compound	functional	remark	κ at 300 K in the Allen-Feldman model [W m-1 K-1]	heat diffusivity at 300 K [mm²/s]
amorphous Ba34Ti7Te59 oxide	r2SCAN+rVV10	a learned potential made the glass; this method failed its lab check; its conductivities tend to be low	0.398	0.218
melt-quenched amorphous Hf0.62La0.38O0.777N0.689	r2SCAN+rVV10	a learned potential made the glass; this method failed its lab check; its conductivities tend to be low	0.729	0.337
amorphous Hf41La37Sc22 oxide	r2SCAN+rVV10	a learned potential made the glass; this method failed its lab check; its conductivities tend to be low	0.771	0.329
melt-quenched amorphous 30.5Ga2O3–25.8Ta2O5–43.8HfO2 (mol%)	r2SCAN+rVV10	a learned potential made the glass; this method failed its lab check; its conductivities tend to be low	0.735	0.309
amorphous Al77Hf17Sr6 oxynitride with 7% N	r2SCAN+rVV10	a learned potential made the glass; this method failed its lab check; its conductivities tend to be low	1.03	0.432
melt-quenched amorphous 68SnO2–32ZnO (mol%)	r2SCAN+rVV10	a learned potential made the glass; this method failed its lab check; its conductivities tend to be low	0.790	0.315
amorphous Ta46Ti38Ge16 oxide	r2SCAN+rVV10	a learned potential made the glass; this method failed its lab check; its conductivities tend to be low	0.752	0.332
melt-quenched amorphous Ge31Sb16As11Se42	r2SCAN+rVV10	a learned potential made the glass; this method failed its lab check; its conductivities tend to be low	0.171	0.121